Simulation summary

v2-sregTM gives ordered CaAgAl0.5Ga2.5 (Amm2) a density of states N(E) averaged over approximately EF ± 0.4 eV of 0.350 states/eV per atom.
r²SCAN-L predicts that neutral antisite cobalt on the aluminum sublattice (CoAl) (11-fold site) in Ti-Co-Al compound TiCoAl5 (P4/mmm) (28 atoms per supercell) has a density of states N(E) averaged over approximately EF ± 0.4 eV of 0.471 states/eV per atom.
DFT (PBEsol) gives a neutral iron monovacancy (VFe) in Fe-Pt-Ni compound Fe2PtNi (I4/mmm) (32 atoms per supercell) a density of states N(E) averaged over approximately EF ± 0.4 eV of 0.885 states/eV per atom, a spin polarization ratio near the Fermi energy of -25.97 % and a highest spin magnetic moment among all atomic sites of 2.849 Bohr magnetons.
r²SCAN+rVV10 gives a titanium-for-calcium substitution (TiCa) (20-fold site) in Ca-Ni-Ga compound CaNi2Ga (C2/m) (1-in-9 replacement) a density of states N(E) averaged over approximately EF ± 0.4 eV of 0.544 states/eV per atom, a spin polarization ratio near the Fermi energy of 5.32 %, a net spin magnetization integrated over the cell of 1.487 Bohr magnetons and a highest spin magnetic moment among all atomic sites of 1.270 Bohr magnetons.
DFT (PBEsol) gives neutral antisite zinc on the magnesium sublattice (ZnMg) in Mg-Ir-Zn compound MgIrZn (C2/m) (36 atoms per supercell) a density of states N(E) averaged over approximately EF ± 0.4 eV of 0.557 states/eV per atom.
DFT (PBEsol) predicts that a chlorine-for-selenium substitution (ClSe) (site 2 of 2) in ordered Sn3SbTe0.5Se1.5 (P-1) (1-in-9 replacement) has a density of states N(E) averaged over approximately EF ± 0.4 eV of 0.448 states/eV per atom.
DFT (LDA) predicts that the lanthanum cobalt carbide LaCoC (P42/mmc) has a density of states N(E) averaged over approximately EF ± 0.4 eV of 0.752 states/eV per atom.
MS-PBEl gives ordered TaSe0.75S1.25 (Cm) a density of states N(E) averaged over approximately EF ± 0.4 eV of 0.473 states/eV per atom.
AM05 gives a gallium-for-silicon substitution (GaSi) in full-Heusler Co2MnSi (1-in-8 replacement) a density of states N(E) averaged over approximately EF ± 0.4 eV of 0.422 states/eV per atom, a spin polarization ratio near the Fermi energy of 59.70 %, a net spin magnetization integrated over the cell of 38.98 Bohr magnetons and a highest spin magnetic moment among all atomic sites of 2.925 Bohr magnetons.
r²SCAN+rVV10 gives the Ta-Mo-Fe compound TaMoFe4 (F-43m) a density of states N(E) averaged over approximately EF ± 0.4 eV of 0.761 states/eV per atom, a spin polarization ratio near the Fermi energy of 10.45 % and a highest spin magnetic moment among all atomic sites of 2.477 Bohr magnetons.
WC predicts that Cu substituting for Au in Mg2Y3Au2AgIn (Cm) (1 in 6) has a density of states N(E) averaged over approximately EF ± 0.4 eV of 0.686 states/eV per atom.
r²SCAN+rVV10+SOC predicts that Pb substituting for Al (5-fold site) in Ba2MgAl3Ge4 (C222) (1 in 9) has a density of states N(E) averaged over approximately EF ± 0.4 eV of 0.286 states/eV per atom.
r²SCAN+SOC gives NbPd14Al (P4/mmm) a density of states N(E) averaged over approximately EF ± 0.4 eV of 0.906 states/eV per atom.
rMS-RPBEl predicts that the Nb-Mo-Ru compound Nb2MoRu (Fm-3m) has a density of states N(E) averaged over approximately EF ± 0.4 eV of 0.475 states/eV per atom.
hybrid DFT (HSE06) gives the Sc-Fe-Cu compound Sc8FeCu2 (C2/m) a density of states N(E) averaged over approximately EF ± 0.4 eV of 0.418 states/eV per atom.
DFT (PBEsol) gives the palladium gold oxide PdAuO2 (P63/mmc) a density of states N(E) averaged over approximately EF ± 0.4 eV of 0.587 states/eV per atom.